Calculated properties

SrB4N4Te (P2_1/m, monoclinic), (001) slab, same orientation, cut at a different position
functional: r2SCAN+rVV10
E_surf: 0.19 J/m²

CrB-type NdPt, (010) slab
functional: DFT-r2SCAN
E_surf: 0.98 J/m²

Nd4O4Se3 (Amm2), (001) surface
functional: DFT-r2SCAN
E_surf: 0.85 J/m²

Th2N2Te (P-3m1, trigonal), (01-12) slab
functional: r2SCAN+rVV10
E_surf: 1.08 J/m²

AcThN2 (R-3m, rhombohedral), (10-14) slab
functional: DFT-r2SCAN
E_surf: 0.88 J/m²

CsSrRh4Ge4 (P4/mmm, tetragonal), (001) slab, same orientation, cut at a different position
functional: DFT-r2SCAN
E_surf: 0.51 J/m²

Pa2Mo (I4/mcm, tetragonal), (101) slab
functional: r2SCAN+rVV10
E_surf: 1.79 J/m²

Na3GaF6 (sodium hexafluorogallate) (R3, rhombohedral), (0001) slab
functional: DFT-r2SCAN
E_surf: 0.46 J/m²